crystal & space group & method & result \\
\hline
ordered In$_{0.25}$Al$_{0.75}$As$_{0.75}$Sb$_{0.25}$ & Cm & DFT-PBEsol & electron effective mass 0.08 mₑ \\
Cs$_2$BrClF$_{12}$ & R$\bar{3}$ & DFT-HSE06 & ΔE$_{mix}$ vs. R$\bar{3}$ CsClF$_6$ and R$\bar{3}$ CsBrF$_6$ 0.229 meV per atom \\